Calculated properties

ωB97M-V//ωB97X-D3(BJ) run on the gas-phase abstraction Ru(C2H5)Cp(CO)2 + O → Ru(C2H4)Cp(CO)2 + OH (remark: this method missed its lab check on transition metals' reaction enthalpies) finished: reaction enthalpy at 298 K = -46.9 kJ/mol, Gibbs energy of reaction at 100 °C and 1 bar = -60.1 kJ/mol, Gibbs energy of reaction at 200 °C and 1 bar = -64.0 kJ/mol, Gibbs energy of reaction at 300 °C and 1 bar = -68.0 kJ/mol, Gibbs energy of reaction at 400 °C and 1 bar = -72.2 kJ/mol
CCSD(T)//ωB97X-D3(BJ) run on protonolysis reaction W(OH)₂Br₃(g) + H₂O(g) → W(OH)₃Br₂(g) + HBr(g) (remark: the same calculation in ωB97M-V missed its lab check on transition metals' reaction enthalpies; strong spin-orbit coupling is left out) finished: reaction enthalpy at 298 K = 13.0 kJ/mol
PBE0-D3(BJ)//ωB97X-D3(BJ) run on the gas-phase ligand exchange TaI5 + TiCl4 → TaClI4 + TiCl3I (remark: not checked against measurements) finished: reaction enthalpy at 298 K = -4.2 kJ/mol
CCSD(T)//ωB97X-D3(BJ) run on the gas-phase ligand exchange Nb(CH3)3F2 + Al(CH3)3 → Nb(CH3)4F + Al(CH3)2F (remark: not checked against measurements) finished: reaction enthalpy at 298 K = 23.4 kJ/mol
ωB97M-V//ωB97X-D3(BJ) run on gas-phase ligand exchange Cu(iPr-amd) + SiH2I2 → CuI + SiH2IN(C(CH3)(NCH(CH3)2))(CH(CH3)2), iPr-amd: N,N'-diisopropylacetamidinate (remark: not checked against measurements) finished: reaction enthalpy at 298 K = -110.4 kJ/mol, Gibbs energy of reaction at 100 °C and 1 bar = -102.6 kJ/mol, Gibbs energy of reaction at 200 °C and 1 bar = -100.5 kJ/mol, Gibbs energy of reaction at 300 °C and 1 bar = -98.4 kJ/mol, Gibbs energy of reaction at 400 °C and 1 bar = -96.3 kJ/mol
CCSD(T)//ωB97X-D3(BJ) run on the gas-phase protolysis B(CH3)3 + CH3CH2OH → B(CH3)2(OCH2CH3) + CH4 finished: reaction enthalpy at 298 K = -145.3 kJ/mol
PW6B95-D3(BJ)//ωB97X-D3(BJ) run on gas-phase reaction MoH2Cp2 + Si(OCH3)(OSiH3)3 → MoH(CH3O)Cp2 + SiH(OSiH3)3, second reactant: a molecular model of a methoxy group; surface modeled: silica (remark: not checked against measurements) finished: reaction enthalpy at 298 K = 132.2 kJ/mol
PW6B95-D3(BJ)//ωB97X-D3(BJ) run on gas-phase oxidative addition Rh(MeCp) + CH3OH → RhH(CH3O)(MeCp) (remark: the same calculation in ωB97M-V missed its lab check on transition metals' reaction enthalpies) finished: reaction enthalpy at 298 K = -105.5 kJ/mol
PW6B95-D3(BJ)//ωB97X-D3(BJ) run on gas-phase protolysis Pt(MeCp)(CH3)3 + CH3C(O)OH → Pt(CH3C(O)O)(MeCp)(CH3)2 + CH4 (remark: the same calculation in ωB97M-V missed its lab check on transition metals' reaction enthalpies) finished: reaction enthalpy at 298 K = -26.8 kJ/mol
r²SCAN-D4//ωB97X-D3(BJ) run on the gas-phase protolysis NbCl5 + HBr → NbBrCl4 + HCl (remark: the same calculation in ωB97M-V missed its lab check on transition metals' reaction enthalpies) finished: reaction enthalpy at 298 K = 0.5 kJ/mol
PBE0-D3(BJ)//ωB97X-D3(BJ) run on the gas-phase ligand exchange Mo((CH3)3CN)2Cl2 + AlH3 → MoH((CH3)3CN)2Cl + AlH2Cl (remark: not checked against measurements) finished: reaction enthalpy at 298 K = -35.0 kJ/mol
CCSD(T)//ωB97X-D3(BJ) run on protonolysis reaction Ti(CH₃O)F₃(g) + CH₃OH(g) → Ti(CH₃O)₂F₂(g) + HF(g) (remark: the same calculation in ωB97M-V missed its lab check on transition metals' reaction enthalpies) finished: reaction enthalpy at 298 K = 22.1 kJ/mol
PBE0-D3(BJ)//ωB97X-D3(BJ) run on the gas-phase protolysis HfI4 + H2O2 → Hf(OOH)I3 + HI (remark: the same calculation in ωB97M-V missed its lab check on transition metals' reaction enthalpies) finished: reaction enthalpy at 298 K = -5.1 kJ/mol
PBE0-D3(BJ)//ωB97X-D3(BJ) run on exchange reaction SnCl₄(g) + SiF₄(g) → SnCl₃F(g) + SiClF₃(g) (remark: not checked against measurements) finished: reaction enthalpy at 298 K = 85.3 kJ/mol
PBE0-D3(BJ)//ωB97X-D3(BJ) (ωB97X-V for some structures) run on gas-phase oxidative addition Ru(cymene) + HBr → RuH(cymene)Br, cymene: p-cymene (remark: the same calculation in ωB97M-V missed its lab check on transition metals' reaction enthalpies) finished: reaction enthalpy at 298 K = -263.6 kJ/mol
r²SCAN-D4//ωB97X-D3(BJ) run on exchange reaction GeH₄(g) + SiH₂I₂(g) → GeH₃I(g) + SiH₃I(g) (remark: not checked against measurements) finished: reaction enthalpy at 298 K = 2.7 kJ/mol